First-principles data

Task: estimate the DFT (r2SCAN) result for a Pt_Ir center in IrLaSr (space group P2_1/m, #11) (substitution level 1/8).
Answer: lattice constant a 5.620 Å, lattice constant b 4.652 Å, lattice constant c 7.706 Å, mean distance from the doped site to its 7 nearest neighbours 3.088 Å and change in volume per atom 0.938 %

Task: estimate the DFT (PBEsol) result for an In-on-Tb substitution in TbBa₂SbO₆ (space group Fm3̄m, cubic) (sublattice concentration 1/4).
Answer: lattice constant a 8.390 Å, mean distance from the doped site to its 6 nearest neighbours 2.170 Å and change in volume per atom -1.277 %

Task: estimate the r2SCAN+D3(BJ) result for a Cd_Bi center (site 1 of 2) in InBi2Sb3Te9 (space group P3m1, #156) (substitution level 1/6).
Answer: lattice constant a 4.297 Å, lattice constant c 30.81 Å, mean distance from the doped site to its 6 nearest neighbours 3.063 Å and change in volume per atom -1.312 %

Task: estimate the DFT (r2SCAN) result for a Lu_Mg center (4-fold site) in magnesium boronitride (space group P4/mmm, #123) (substitution level 1/12).
Answer: lattice constant a 3.153 Å, lattice constant c 7.669 Å, mean distance from the doped site to its 4 nearest neighbours 2.278 Å and change in volume per atom 2.648 %

Q: What does DFT (r2SCAN) give for a Mg_Ba center (next to 8 Ba, 4 Ca and 2 Sr) in ordered Ba0.5Sr0.25Ca0.25 (space group P4mm, #99) (substitution level 1/16)?
A: The lattice constant a is 4.909 Å, the lattice constant c is 9.226 Å, the mean distance from the doped site to its 14 nearest neighbours is 4.341 Å and the change in volume per atom is -2.866 %.

Q: What does DFT (r2SCAN) give for a Zn_Au center in auricupride (Cu3Au) (substitution level 1/8)?
A: The lattice constant a is 3.725 Å, the mean distance from the doped site to its 12 nearest neighbours is 2.590 Å and the change in volume per atom is -0.936 %.

Task: estimate the r2SCAN+rVV10 result for Fe substituting for W (site 1 of 3) in W2SeTe3 (space group P-6m2) (1 in 12).
Answer: lattice constant a 3.503 Å, lattice constant c 27.80 Å, mean distance from the doped site to its 6 nearest neighbours 2.625 Å and change in volume per atom 1.166 %

Q: What does DFT (r2SCAN) give for a Zr_Ta center (site 2 of 2) in V2Ta2SrO11 (space group Cm, #8) (substitution level 1/4)?
A: The lattice constant a is 9.605 Å, the lattice constant b is 5.567 Å, the lattice constant c is 9.621 Å, the mean distance from the doped site to its 6 nearest neighbours is 2.077 Å and the change in volume per atom is 2.118 %.

Q: What does hybrid DFT (HSE06) give for Zn3BeS2Se2 (space group R3m, #160)?
A: The lattice constant a is 3.837 Å, the lattice constant c is 37.67 Å, the density is 4.431 g/cm³, the mean distance to the nearest neighbour is 2.293 Å and the shortest distance between two atoms is 2.084 Å.

Q: What does rev-vdW-DF2 give for a Se_P center in As5P (space group Aem2, #39) (substitution level 1/6)?
A: The lattice constant a is 12.98 Å, the lattice constant b is 3.717 Å, the lattice constant c is 11.00 Å, the mean distance from the doped site to its 3 nearest neighbours is 2.582 Å and the change in volume per atom is -0.416 %.

Task: estimate the DFT (r2SCAN) result for a Ni_Si center in tetragonal silicon(IV) sulfide (space group I-42d, #122) (substitution level 1/8).
Answer: lattice constant a 5.583 Å, lattice constant c 8.547 Å, mean distance from the doped site to its 4 nearest neighbours 2.155 Å and change in volume per atom -0.341 %

Q: What does DFT (r2SCAN) give for ZnCu2GeS2Te2 (space group C2, #5)?
A: The lattice constant a is 12.54 Å, the lattice constant b is 5.652 Å and the lattice constant c is 5.648 Å.

Q: What does DFT (r2SCAN) give for Mg2BaS3 (space group Immm, #71)?
A: The lattice constant a is 4.103 Å, the lattice constant b is 5.214 Å and the lattice constant c is 12.99 Å.

Task: estimate the DFT (r2SCAN) result for a Zn_Al center (site 3 of 3) in Al12Sr (space group C2/m, #12) (substitution level 1/24).
Answer: lattice constant a 10.73 Å, lattice constant b 9.372 Å, lattice constant c 5.365 Å, mean distance from the doped site to its 10 nearest neighbours 2.844 Å and change in volume per atom -0.425 %

As measured, Hg3Yb (P63/mmc) has a = 6.596, c = 5.021 Å (Ni3Sn type).
Task: estimate the DFT (r2SCAN) result for Hg3Yb (space group P6_3/mmc, #194).
Answer: lattice constant a 6.602 Å, lattice constant c 5.015 Å, density 13.59 g/cm³, mean distance to the nearest neighbour 3.146 Å and shortest distance between two atoms 3.143 Å

Task: estimate the DFT (r2SCAN) result for ZnRu6V5 (space group Cmmm, #65).
Answer: lattice constant a 4.213 Å, lattice constant b 12.65 Å, lattice constant c 5.976 Å, density 9.661 g/cm³, mean distance to the nearest neighbour 2.544 Å and shortest distance between two atoms 2.534 Å

Task: estimate the DFT (r2SCAN) result for Rb2OsF6 (space group Fm-3m).
Answer: lattice constant a 8.598 Å, density 4.966 g/cm³, mean distance to the nearest neighbour 2.193 Å and shortest distance between two atoms 1.949 Å

Q: What does DFT (r2SCAN) give for Pt4Mo5 (space group I4/mmm, #139)?
A: The lattice constant a is 8.418 Å, the lattice constant c is 3.889 Å, the density is 15.19 g/cm³, the mean distance to the nearest neighbour is 2.726 Å and the shortest distance between two atoms is 2.698 Å.

Task: estimate the hybrid DFT (HSE06) result for a Cl_N center (site 3 of 3) in Y2C3N6 (space group C2/m, #12) (4.17% Cl doping).
Answer: lattice constant a 14.39 Å, lattice constant b 3.871 Å, lattice constant c 5.167 Å, mean distance from the doped site to its nearest neighbour 2.666 Å and change in volume per atom 1.856 %

Task: estimate the hybrid DFT (HSE06) result for Ca substituting for Mg in MgCu2SiSe4 (space group Pmn21) (1 in 8).
Answer: lattice constant a 8.055 Å, lattice constant b 6.834 Å, lattice constant c 6.539 Å, mean distance from the doped site to its 4 nearest neighbours 2.822 Å and change in volume per atom 0.894 %

Task: estimate the DFT (r2SCAN) result for PtY2Te (space group R-3m, #166).
Answer: lattice constant a 4.152 Å, lattice constant c 21.79 Å, density 7.665 g/cm³, mean distance to the nearest neighbour 2.932 Å and shortest distance between two atoms 2.848 Å

Q: What does DFT (r2SCAN) give for a Ga_Hg center in HgNiF6 (space group R-3, #148) (substitution level 1/4)?
A: The lattice constant a is 4.944 Å, the lattice constant c is 13.85 Å, the mean distance from the doped site to its 6 nearest neighbours is 1.932 Å and the change in volume per atom is -2.566 %.

Task: estimate the DFT (r2SCAN) result for Fe substituting for Mo in MgMoIr2 (space group P4/mmm) (1 in 8).
Answer: lattice constant a 2.861 Å, lattice constant c 7.236 Å, mean distance from the doped site to its 12 nearest neighbours 2.726 Å and change in volume per atom -0.509 %

Task: estimate the DFT (r2SCAN) result for Ag substituting for Ni in MgNi2Sb (space group Fm-3m) (1 in 16).
Answer: lattice constant a 6.159 Å, mean distance from the doped site to its 8 nearest neighbours 2.754 Å and change in volume per atom 2.344 %

Q: What does DFT (r2SCAN) give for a Hf_Sn center in NaCl-type tin(II) selenide (3.7% Hf doping)?
A: The lattice constant a is 6.015 Å, the mean distance from the doped site to its 6 nearest neighbours is 2.720 Å and the change in volume per atom is -0.014 %.

Task: estimate the DFT (r2SCAN) result for Co2Ni3Pt5Cu6 (space group P1).
Answer: lattice constant a 4.563 Å, lattice constant b 5.327 Å, lattice constant c 9.160 Å, density 13.54 g/cm³, mean distance to the nearest neighbour 2.508 Å and mean distance from Ni to its 12 nearest neighbours 2.608 Å

Task: estimate the DFT (PBEsol) result for Mn6V5Si (space group Cmmm, #65).
Answer: lattice constant a 3.995 Å, lattice constant b 11.99 Å, lattice constant c 5.651 Å, density 7.516 g/cm³, mean distance to the nearest neighbour 2.430 Å and shortest distance between two atoms 2.418 Å

Q: What does hybrid DFT (HSE06) give for a Rh_Zr center in cubic perovskite BZO (substitution level 1/7)?
A: The lattice constant a is 4.162 Å, the mean distance from the doped site to its 6 nearest neighbours is 2.016 Å and the change in volume per atom is -2.235 %.

Task: estimate the DFT (r2SCAN) result for an Ir_Rh center in RhTiSc (space group P4/nmm, #129) (substitution level 1/8).
Answer: lattice constant a 3.066 Å, lattice constant c 11.31 Å, mean distance from the doped site to its 13 nearest neighbours 2.872 Å and change in volume per atom 0.082 %

Task: estimate the hybrid DFT (HSE06) result for a Mg_Cd center in orthorhombic cadmium diphosphide (substitution level 1/8).
Answer: lattice constant a 9.926 Å, lattice constant b 5.434 Å, lattice constant c 5.209 Å, mean distance from the doped site to its 4 nearest neighbours 2.571 Å and change in volume per atom -0.213 %

Task: estimate the DFT (r2SCAN) result for lanthanum sesquiselenide (space group P2_1/m, #11).
Answer: lattice constant a 8.380 Å, lattice constant b 4.284 Å and lattice constant c 8.563 Å

Q: What does DFT (r2SCAN) give for an As_Ge center (site 3 of 3) in Si4CGe3 (space group C2, #5) (substitution level 1/24)?
A: The lattice constant a is 11.67 Å, the lattice constant b is 5.252 Å, the lattice constant c is 10.41 Å, the mean distance from the doped site to its 4 nearest neighbours is 2.434 Å and the change in volume per atom is -0.168 %.